## thermal (non-plasma) ALD process for Ni2Al3 on Al-terminated Ni2Al3(10-11) with sequential allyl(cyclopentadienyl)nickel, Al(CH3)2Cl and H2 exposures, doses: 10 Pa for 2 s then 100 Pa for 10 s then 100 Pa for 10 s, with 5 s purges
a mean-field microkinetic model on r2SCAN+rVV10//rev-vdW-DF2 (worse than guessing on published processes) results
remark: this model missed its lab check; growth from the precursor alone may be false; the model has no sink for the precursor's carbon, so any that stays limits growth; no growth of Ni2Al3, with solid C favoured; that may be false, as this functional puts deposition too far uphill
net Al growth per cycle (200 °C): 0.0052 atoms/nm²
net Ni growth per cycle (200 °C): 0.00 atoms/nm²